Simulation summary

Crystal	Space group	Case	Functional	Surface energy γ [J/m^2]
Ir2KP2	#139	(001) face	r²SCAN	0.37
C2NiTh2	#139	(110) face, spin-paired calculation	r2SCAN+rVV10	1.40
BePtSr	#198	(110) face	r2SCAN+rVV10	0.95
HgHf3Te2	P4/mmm	(001) surface	r2SCAN+rVV10	0.24
LiOH (lithium hydroxide)	#164	(10-13) face	r2SCAN+rVV10	0.29
KBa4Au5	Cmcm	(001) surface	PBE	0.33
LiN3Si2	#36	(110) face	r²SCAN	1.86
AlBaPd	#109	(112) face	r²SCAN	0.56
AsTeTi	#71	(011) face	r²SCAN	0.35
C15 W2Zr	-	(100) face	PBE	3.10